Simulation summary

crystal, symmetry, functional, remark, ΔE_mix vs. P-3m1 SrMg2N2 and P-3m1 CaMg2N2 [meV/atom]
SrCa2Mg6N6, "P-31m, #162", HSE06, doubtful: it includes the strain energy of another functional's geometry, 8.604